CsSbCl3 in Pm-3m, (221) surface by r2SCAN+rVV10 -> surface energy 0.11 J/m2
Sr₂PtAs₂ in Cmc2₁, (130) face by r2SCAN+rVV10 -> surface energy 0.90 J/m2